α-cristobalite SiO2(101) with 4.9 single silanols per nm², band of the O-H stretch of hydrogen-bonded OH bonded to Al and Si (one mode per cell) at the reacting site after the step O-SiMe3* + AlMe3 → O-AlMe2* + SiMe4 (earlier: SiMe3(NMe2) binds at O-H and loses NMe2 as HNMe2), 1.6 nm² cell | r2SCAN+rVV10 (remark: such values missed their lab check in r2SCAN+rVV10; the product may have lower forms) | harmonic frequency 3532 cm-1 | harmonic frequency with H replaced by D 2572 cm-1